Simulation summary

When a surface Ru atom (bonded to O and 9 Ru, and to Ru of the adsorbate; 1.1 Å below the adsorbate-free surface's top heavy atom) beside the adsorbed product of the step RuCp2 → Ru(C5H5)* + C5H5* on (2×2)-O/Ru(0001) (0.25 ML, hcp hollow) (θ = 0.99 nm⁻²) is calculated with r2SCAN+rVV10 (remark: the product may have lower forms), the length of the Ru–O bond is 2.01 Å, the Ru-Ru bond length (min) is 2.59 Å, the longest Ru–Ru bond length is 2.82 Å and the Ru–Ru_ads bond length is 2.64 Å. We ran scalar-relativistic r2SCAN on an isolated pair of neutral Mo and Tc atoms (lowest electronic state found) and found that its energy of the second-lowest electron configuration found relative to the lowest at r = 0.8 Å is 0.40 eV, its energy of the second-lowest electron configuration found relative to the lowest at r = 0.9 Å is 0.27 eV, its energy of the second-lowest electron configuration found relative to the lowest at r = 1 Å is 0.21 eV, its energy of the second-lowest electron configuration found relative to the lowest at r = 1.1 Å is 0.14 eV, its energy of the second-lowest electron configuration found relative to the lowest at r = 1.2 Å is 0.01 eV and its energy of the second-lowest electron configuration found relative to the lowest at r = 1.3 Å is 0.21 eV. We ran binary-encounter-Bethe (BEB) theory on Hartree-Fock orbitals with an ωB97M-V threshold on gaseous GeN (name: germanium mononitride) (remark: not checked against measurements) and found that its σ_ion (total, electron impact, 10 eV) is 0.0519 Å², its σ_ion (total, electron impact, 12 eV) is 0.456 Å², its σ_ion (total, electron impact, 15 eV) is 1.17 Å², its σ_ion (total, electron impact, 20 eV) is 2.38 Å², its σ_ion (total, electron impact, 30 eV) is 3.85 Å² and its σ_ion (total, electron impact, 50 eV) is 4.85 Å². We ran PBE0-D3(BJ) on r2SCAN+rVV10 geometries on the reaction B-O + HF → B-F + H-O of one molecule with one B-O bond in BPSG with an atomic ratio B:P:Si = 3:2:14 (modeled as Si28B6P4O75) (one typical site, d(B–O) = 1.36 Å, ∠B–O–Si = 124°, attacked B coordination 3 O, leaving O coordination 1 B + 1 Si) (remark: not checked against measurements; the glass is a bond-switching model) and found that its E(pre-reaction complex) − E(empty glass) − E(free molecule) is -0.34 eV. We ran transition-state theory on optB88-vdW//r2SCAN+rVV10 on the reaction O-H* + HfCp2Cl2 → O-Hf(C5H5)2Cl* + HCl (HfCp2Cl2 = dichlorobis(cyclopentadienyl)hafnium) at a full inhibitor layer of acetic acid (bound by AcOH + OH* → C2H3O2* + H2O; 6.7 per nm²), less one molecule per cell, on amorphous HfO2 film surface with an areal OH density of 6.7/nm² (1.19 nm² surface unit cell, gas-phase pressure of 10 Pa) (remark: not checked against measurements; a lower path may exist; a surface atom is drawn up, over an unknown barrier; an unconfirmed saddle; one patch of a glass that a learned potential made; with estimated vibrations) and found that its log10(k/s⁻¹) from the adsorbed state at 250 °C is -4.4. When the reaction Cl(g) → Cl(surface) on Cl-covered RuAl(110) at a coverage of 8.0 Cl atoms/nm², starting from the clean surface (in-plane supercell area: 1.00 nm2) is calculated with RPBE//r2SCAN+rVV10 (remark: r2SCAN+rVV10 missed its lab check; r2SCAN+rVV10's magnetism here may be an artefact), the coverage-averaged reaction energy, 0 → this coverage is -2.99 eV. When the gas-phase reaction Rh(C5Me5)(CO)2 → Rh(C5Me5)(CO) + CO is calculated with PBE0-D3(BJ), the reactant Rh-C distance to the leaving group is 1.849 Å, the sum of Wiberg-Mayer bond orders to the leaving ligand is 1.01, the reciprocal of the compliance constant of the bond that breaks is 334 N/m, the total Bader charge of the departing ligand in the reactant complex is -0.17 e and the unrelaxed electronic dissociation energy is 256 kJ/mol. We ran PBEsol on HSE06 geometries on a defect pair of Ge at a substitutional site and interstitial C in silicon (Si) (charge +1, spin 1/2, about Cs symmetry, nucleus: Si with 1 C at 1.77 Å and 2 Si at 2.29 Å, 1.77 Å from the atom with the most spin) (remark: sensitive to the k-mesh; rough, as it's sensitive to the k-mesh; the isotropic part lacks core polarization) and found that its A_iso(²⁹Si) is 8.69 MHz and its ²⁹Si anisotropic hyperfine parameter b (with A∥ = a + 2b) is -0.04 MHz.